Compound, Symmetry, Theory, Result
NaBaHgBi, F4̄3m, GGA-PBEsol, Poisson's ratio (Hill average) 0.312; longitudinal speed of sound in a polycrystal 2.425 km/s; transverse speed of sound in a polycrystal 1.267 km/s; elastic Debye temperature 132.8 K
Sc₃Au₂Al₃Zn, Cm, r²SCAN+SOC, density of states within about 0.4 eV of the Fermi level 0.507 states/eV per atom
BaLuAuTe3, Cmcm, SevenNet-l3i5 (machine-learned potential), formation energy -1.21 eV/atom
Pt2Ni3Cu, P4/mmm, HSE06 hybrid DFT, density of states within about 0.4 eV of the Fermi level 0.399 states/eV per atom; spin polarisation near the Fermi level -48.40 %; largest spin moment on one atom 1.285 μB